Calculated properties

formula; space group; case; theory; widening of HSE06's gap by G0W0 [eV]
Ca2K4Sb2Te; I4/mmm, No. 139; start: HSE06; derived from G₀W₀@HSE06; 0.65
Rb2KNaS4; C2; -; derived from G₀W₀@HSE06; 1.48
SrCsH3; Pm-3m, No. 221; start: HSE06; derived from G₀W₀@HSE06; 1.82
B1 ScN; -; start: HSE06; derived from G₀W₀@HSE06; 0.46
BiCaK; P4/nmm, No. 129; start: HSE06; derived from G₀W₀@HSE06; 0.48
tetragonal BaO2; -; -; derived from G₀W₀@HSE06; 1.40
GaKH2; Cmcm, No. 63; -; derived from G₀W₀@HSE06; 0.68
Rb2O2; Cmce, No. 64; start: HSE06; derived from G₀W₀@HSE06; 1.55